aminated monoclinic HfO2(001), with 3.8 bridging NH2 and 3.8 bridging OH per nm², reaction N-H* + Hf(NMe2)4 → N-Hf(NMe2)3* + HNMe2 (first ligand exchange), 1.06 nm² cell
functional: r²SCAN+rVV10
remark: this method missed its lab check on barriers
activation barrier from the adsorbed state: 0.61 eV
energy of the transition state above the separated reactants: -0.94 eV
reverse reaction barrier relative to the adsorbed product state: 0.70 eV
effective energy barrier including the desorption step (largest climb from any state to any later state): 0.61 eV

gaseous IrCp(CO)(CNMe)⁻, doublet, anion of: carbonyl(cyclopentadienyl)(methyl isocyanide)iridium
functional: ωB97X-D3(BJ)
remark: the ion is at best metastable
Hirshfeld atomic charge of Ir: 0.02 e
q_Hirshfeld(Cp): -0.35 e
q_Hirshfeld(CO): -0.25 e
Hirshfeld charge on the methyl isocyanide ligand: -0.41 e
unpaired spin population on iridium from Hirshfeld analysis: 0.20
total Hirshfeld spin population of the C5H5 fragment: 0.12

reaction Ru(chd)(CO)3* → Ru(chd)(CO)2* + CO* on Ru(0001) precovered with 7.5 O per nm², 1.59 nm² cell, chd: 1,3-cyclohexadiene
functional: harmonic transition-state theory on r²SCAN+rVV10//rev-vdW-DF2
remark: the same calculation in rev-vdW-DF2 missed its lab check on clean surfaces' barriers; may be too fast, as any rise to the separated fragments isn't counted
log10(k_f/s⁻¹) at 200 °C: 9.4
log10(k_f/s⁻¹) at 300 °C: 10.0
log10(k_f/s⁻¹) at 400 °C: 10.5
log10 of the reactive sticking probability at 300 °C, assuming no blocking by the layer: 0.0

hexagonal boron nitride, B vacancy, at the measured lattice, charge -3, atom: B with 4 N at 1.50 to 1.66 Å, 2.9 Å from the defect
functional: r²SCAN ΔSCF
remark: such values missed their lab check, which had only other elements
B 1s binding energy shift with respect to the pristine bulk: -2.61 eV
initial-state term of ΔE_B(B 1s) (defective minus perfect crystal): -2.52 eV
final-state contribution to the B 1s core-level shift relative to the perfect crystal: -0.09 eV

surface decomposition of SiH3Cl* to SiH2Cl* + H* on the Si termination of NiSi2(111)
functional: r²SCAN+rVV10//rev-vdW-DF2
remark: not checked against measurements
energy of reaction with all species adsorbed separately: -0.97 eV

polar orthorhombic HfO2 with Te substituting for 3.12% of the cations, 0 GPa, Hf31TeO64 quasirandom supercell, single configuration, single domain, 1-axis on the long axis, 3-axis on the polarization vector as defined from cubic fluorite
functional: DFT-r2SCAN
remark: not checked against measurements
C44: 96 GPa
C55: 93 GPa
C66: 132 GPa

Ti(NH)I3(a) → TiNI3(a) + H(a) on TiN(100)-N/Ti
functional: RPBE//rev-vdW-DF2
remark: this method puts whole depositions too far uphill
energy of reaction with all species adsorbed separately: 0.93 eV

Hf substituting for Al at the 180° domain wall on (21-30) in wurtzite AlN, IDB*, 1 kink/2½ cells, kinks shift with the DW step, ε_biaxial = -2% ⊥ polar axis, q = +1, 1 defect/81 Å² of DW
functional: LDA on r²SCAN+rVV10 geometries
remark: not checked against measurements; uncorrected for its images' field, which can attract the wall
domain-wall step barrier through the defect, easier direction: 0.934 eV
energy barrier for the DW to step through the point defect, hard direction of motion: 0.946 eV
overall energy barrier for the domain wall to pass the defect, easier direction: 1.299 eV
maximum cumulative energy rise as the domain wall passes the defect, harder direction: 1.321 eV

zinc-blende silicon carbide, K-for-C substitution, q = +3, defect density 1×10²⁰ cm⁻³, without phonon-carrier scattering
functional: PBEsol (partly with r²SCAN force constants) + T-matrix and Boltzmann transport
remark: the same calculation in r2SCAN missed its lab check on dopants that give free carriers; the defect's scattering is probably a little low; from a small supercell, whose images affect the defect strongly
average defect scattering rate of 2 THz phonons from the force-constant difference alone: 0.76 ns⁻¹
average defect scattering rate of 3 THz phonons from the force-constant difference alone: 8.2 ns⁻¹
average defect scattering rate of 4 THz phonons from the force-constant difference alone: 390 ns⁻¹
average defect scattering rate of 6 THz phonons from the force-constant difference alone: 57 ns⁻¹
average defect scattering rate of 8 THz phonons from the force-constant difference alone: 150 ns⁻¹
average defect scattering rate of 12 THz phonons from the force-constant difference alone: 170 ns⁻¹

reaction Ti(N(CH3)2)2Cl2* + H* → Ti(N(CH3)2)Cl2* + HN(CH3)2* on Al-terminated Al3Ti(110)
functional: rev-vdW-DF2
remark: this method missed its lab check
energy barrier measured from the isolated adsorbed reactants: 1.28 eV

RuAl in Pm-3m, Mn on Al's site at the top of the slip by [001] on (110)
functional: DFT-r2SCAN
remark: not checked against measurements; the reference site may not be converged; this method probably overstates the magnetism; the straight path's top, though a path that relaxes sideways is lower
segregation energy at the site closest to the fault plane (negative = bound): 0.733 eV
segregation energy at the lowest-energy site near the fault (negative = bound): 0.008 eV

amorphous In-Ga-Zn-O (In:Ga:Zn = 2:1:2), O atom (bonded to 1 In, 1 Ga and 2 Zn; 3.20 Å from the defect) at interstitial H (charge +1; as a hydroxyl; nearest metals In at 2.5 Å, Zn at 2.7 Å, In at 2.8 Å, Ga at 2.9 Å and In at 3.1 Å)
functional: LAK on r²SCAN geometries
remark: such values missed their lab check; a learned potential made the glass
¹⁷O C_Q: -2.10 MHz